DFT results

According to HSE06, orthorhombic YCuMgSeS₂ in Cmcm has a magnetic moment per atom of 0.0 Bohr magnetons per atom. At the r2SCAN level, cubic Ti₆AgAu in Pm-3 shows a bulk modulus of 138 GPa. According to r2SCAN, orthorhombic K₂NaCrAs₂ in Ibam has a magnetic moment per atom of 0.5 Bohr magnetons per atom. According to r2SCAN, tetragonal SrAg₂Zn₂ in I4/mmm has a magnetic moment per atom of 0.0 Bohr magnetons per atom. According to r2SCAN+rVV10, rhombohedral B₁₂Bi in R-3m (nonmagnetic calculation) has an E_f of 0.1 eV per atom. At the r2SCAN level, monoclinic KBe₂H₅ in C2 shows a volume per atom of 11 Å3/atom. According to PBE, hexagonal ScMn₆Ga₂Ge₄ in P6/mmm has a magnetic moment per atom of 0.8 Bohr magnetons per atom. At the PBEsol+DMFT at 600 K with a fixed double counting level, tetragonal Mn₈Al₉Si₇ in P4mm shows a relative DMFT spectral weight of the magnetic ions at the poorer gap edge (taken as 0 for no gap or a gap set by a wide band) of 0.0 % and a DMFT average long-lived local moment per Mn atom of 0.2 μ_B.